{"compound": "Mg6VFeO8", "space_group": "P4/mmm", "method": "v2-sregTM", "electronic density of states near the Fermi level (within about 0.4 eV) [states/eV per atom]": 0.270, "spin polarisation of the electronic states near the Fermi level [%]": -13.17, "maximum atom-resolved spin moment [Bohr magnetons]": 3.442}
{"compound": "ZrNbTe4", "space_group": "#164", "method": "OFR2", "electronic density of states near the Fermi level (within about 0.4 eV) [states/eV per atom]": 0.504}